Calculated properties

Crystal  Symmetry  Method  Excess enthalpy over a mechanical mixture of P6322 CaPdO₃ and P6322 CaPtO₃ [meV atom⁻¹]
trigonal PtPdCa₂O₆  P312, #149  LAK  -2.472